Simulation summary

## alpha-Al2O3 [R-3c], Ca on Al's site next to Zr on Al's site, charge 0, atom: Ca with 6 O at 2.06 to 2.36 Å, part of the defect
r2SCAN ΔSCF results
remark: such values missed their lab check, which had only other elements
Ca 2p binding energy minus that of calcium substituting for aluminum in charge state -1: 0.60 eV
initial-state Ca 2p binding-energy shift with respect to the Ca_Al defect with charge -1: 0.65 eV
final-state component of the Ca 2p CLS (vs. Ca_Al with q = -1): -0.05 eV

## β-gallium oxide, Ca_{Ga}-Sn_{Ga} complex, charge 0, on the Ga site with 6 O at 1.94 to 2.07 Å, atom: Ca with 6 O at 2.14 to 2.35 Å, part of the defect
r2SCAN ΔSCF results
remark: such values missed their lab check, which had only other elements
Ca 2p binding energy minus that of calcium substituting for gallium in charge state -1: 0.44 eV
initial-state Ca 2p binding-energy shift with respect to the Ca_Ga defect with charge -1: 0.45 eV
final-state component of the Ca 2p CLS (vs. Ca_Ga with q = -1): -0.01 eV

## gallium nitride, Ca_{Ga}-v_{N} complex, charge 0, atom: Ca with 3 N at 2.22 to 2.25 Å, part of the defect
r2SCAN ΔSCF results
remark: such values missed their lab check, which had only other elements
Ca 2p binding energy minus that of calcium substituting for gallium in charge state -1: 1.06 eV
initial-state Ca 2p binding-energy shift with respect to the Ca_Ga defect with charge -1: 1.26 eV
final-state component of the Ca 2p CLS (vs. Ca_Ga with q = -1): -0.20 eV